AlN(0001), with OH on three in four of the top Al atoms and H2O on the rest, Cl atom (bonded to B; accepting 2 H bonds from O; one of 3 alike) of intact adsorbed BCl3, coverage 1.00 per nm² | r²SCAN+rVV10 (remark: the slab has an unscreened polarization field; the surface is metastable, as it has a lower form; a bond of the surface opens) | interatomic distance between bonded Cl and B atoms: 1.91 Å | closest H···acceptor contact distance in hydrogen bonds received from O–H groups: 2.15 Å | Δz above the uppermost heavy atom of the adsorbate-free surface: 2.2 Å